Within r2SCAN+rVV10, a free-standing (110) slab of polar orthorhombic (Pca21) Hf0.5Zr0.5O2 with 6 cation layers (polar axis c, Hf and Zr in alternate planes, bare) (remark: not checked against measurements) is found to have a mean cation Bader charge in cation layer 1 (counted from the surface, mean of both faces) of 2.59 e, a mean cation Bader charge in cation layer 2 (counted from the surface, mean of both faces) of 2.65 e and a mean cation Bader charge in cation layer 3 (counted from the surface, mean of both faces) of 2.67 e.
Within r2SCAN+rVV10, a free-standing (101) slab of polar orthorhombic (Pca21) ZrO2 with 8 cation layers (polar axis c, with 1 × (O replaced by N on the positive face and H⁺ added on the negative face) per 37 Å² cell) (remark: not checked against measurements) is found to have a mean cation Bader charge in cation layer 1 (counted from the polarization's positive face) of 2.54 e, a mean cation Bader charge in cation layer 2 (counted from the polarization's positive face) of 2.61 e, a mean cation Bader charge in cation layer 3 (counted from the polarization's positive face) of 2.65 e, a mean cation Bader charge in cation layer 4 (counted from the polarization's positive face) of 2.68 e, a mean cation Bader charge in cation layer 5 (counted from the polarization's positive face) of 2.68 e and a mean cation Bader charge in cation layer 6 (counted from the polarization's positive face) of 2.68 e.
a free-standing (-111) film of 5 cation layers cut from monoclinic (P21/c) HfO2 (with 1 H2O taken up on each face per 44 Å² cell) was studied in r2SCAN+rVV10 (remark: not checked against measurements), where its mean cation Bader charge in cation layer 1 (counted from the surface, mean of both faces) equals 2.65 e, its mean cation Bader charge in cation layer 2 (counted from the surface, mean of both faces) equals 2.66 e and its mean cation Bader charge in cation layer 3 (counted from the surface, mean of both faces) equals 2.65 e.
Within r2SCAN+rVV10, free-standing wz-ZnO(11-20) (bulk space group P6_3mc, thickness of 10 cation layers) (with 3 HF taken up on each face per 29 Å² cell) (remark: not checked against measurements) is found to have a mean cation Bader charge in cation layer 1 (counted from the surface, mean of both faces) of 1.39 e, a mean cation Bader charge in cation layer 2 (counted from the surface, mean of both faces) of 1.30 e, a mean cation Bader charge in cation layer 3 (counted from the surface, mean of both faces) of 1.27 e, a mean cation Bader charge in cation layer 4 (counted from the surface, mean of both faces) of 1.27 e and a mean cation Bader charge in cation layer 5 (counted from the surface, mean of both faces) of 1.27 e.
Within r2SCAN+rVV10, the 16-cation-layer rutile (P42/mnm) TiO2(001) slab in vacuum (bare) (remark: not checked against measurements) is found to have a mean cation Bader charge in cation layer 1 (counted from the surface, mean of both faces) of 2.22 e, a mean cation Bader charge in cation layer 2 (counted from the surface, mean of both faces) of 2.33 e, a mean cation Bader charge in cation layer 3 (counted from the surface, mean of both faces) of 2.33 e, a mean cation Bader charge in cation layer 4 (counted from the surface, mean of both faces) of 2.35 e, a mean cation Bader charge in cation layer 5 (counted from the surface, mean of both faces) of 2.35 e and a mean cation Bader charge in cation layer 6 (counted from the surface, mean of both faces) of 2.36 e.